Relaxed structures from a DFT study of the aqueous cleavage of the B-O bond of B(OH)2-OSi(OH)3 (a cluster model of borosilicate glass) by HF with H3O⁺; 3 further explicit waters, its parts already together

They can include metastable forms and fragments. Learned potentials proposed many of the starting structures.

An intermediate (1 B, 1 F, 15 H, 10 O and 1 Si atoms, charge +1, singlet), relaxed in B3LYP-D4 in a continuum of water:
28
pbc="F F F"
O 2.006 -2.776 0.312
Si 1.674 -1.208 0.048
O 2.184 -0.927 -1.456
O 2.313 -0.271 1.198
O -0.005 -0.946 0.031
B -1.024 -1.12 1.187
O -1.387 0.244 1.687
O -2.201 -1.735 0.732
F -0.309 -1.779 2.196
O 1.295 1.211 -2.882
O -1.032 0.167 -1.964
O 0.746 1.538 2.491
O -2.471 1.647 -0.115
H 1.982 -3.113 1.221
H 1.933 -0.109 -1.953
H 1.782 0.422 1.662
H -0.606 0.776 2.041
H -2.034 -2.588 0.306
H -1.882 0.831 0.984
H 1.518 2.103 -2.568
H 0.885 1.579 3.452
H 1.528 1.203 -3.824
H -1.45 -0.435 -2.6
H -0.28 0.608 -2.437
H 0.806 2.456 2.178
H -0.44 -0.523 -0.835
H -2.097 1.21 -0.914
H -3.433 1.536 -0.178
